1. CsKLi2Se2 (P4mm): PBEsol static relative permittivity 8.9